With PW6B95-D3(BJ)//ωB97X-D3(BJ), we obtain for the gas-phase protolysis ZnCl2 + HN(CH3)2 → Zn(N(CH3)2)Cl + HCl an enthalpy change from reactants to products at 298 K of 116.3 kJ/mol.